Calculated properties

Nb2Hf2GeSi (P4mm) by PBEsol → elastic stiffness c33 323.2 GPa, elastic stiffness c44 61.10 GPa, Poisson's ratio from the Hill-averaged bulk and shear moduli 0.355